DFT-PBE gives HgZnSSe (No. 160) an a-axis lattice constant of 4.106 Å, a c-axis length of 20.63 Å, a mass density of 6.235 g/cm^3, a mean NN distance of 2.486 Å, a min. Zn–1NN distance of 2.460 Å and a maximum distance from Zn to its first-shell neighbors of 2.467 Å.

PBE0 predicts that InGaAlAs3 (No. 156) (on the lattice of InGaAlSb3) has a computed smallest direct gap of 0.545 eV.